Calculated properties

* vacuum-separated ZrO$_2$ (001) slab containing 8 cation layers and constructed from the monoclinic structure (space group P21/c), 2 H$_2$O adsorbed on each surface per 27 Å² cell: r²SCAN+rVV10 (remark: not checked against measurements; sensitive to the arrangement of H) absolute vacuum-level difference between the two surfaces 0.01 eV, ionisation potential shift relative to the clean slab (measured from the bulk valence band maximum, averaged over the two faces) -1.20 eV
* free-standing (100) slab of tetragonal (P42/nmc) HfO$_2$ with 8 cation layers, orientation given for a 3.6 × 3.6 × 5.2 Å bulk cell, each surface with 3 NH in place of 3 O per 37 Å²: r²SCAN on r²SCAN+rVV10 geometries (remark: not checked against measurements; it may have no barrier to the lower form; sensitive to the arrangement of H; only metastable) absolute vacuum-level difference between the two surfaces 0.00 eV